Simulation summary

DFT-PBEsol predicts that Ni$_2$SiP$_3$ (#4) (wavelength: 633, thickness: 10) has a smallest eigenvalue of the plasma frequency tensor of 2.84 eV, an intermediate principal plasma energy normalized to the largest of 0.95, a 633 nm reflectivity of 54 %, a negative of the ratio of the real to the imaginary part of the permittivity at 633 nm of 0.00, a L* colour parameter of 81 and a CIE a* of -3.

DFT (r2SCAN) gives Rb3Au7 (Cmmm) a smallest eigenvalue of the plasma frequency tensor of 2.51 eV, a solar absorptivity of a planar surface of 56 %, a negative of the ratio of the real to the imaginary part of the permittivity at 555 nm of 0.00, a 555 nm reflectivity of 33 %, a T$_{vis}$ (daylight, 10 nm thick film) of 42 % and a reflectance contrast between polarisations at 555 nm of 26 points.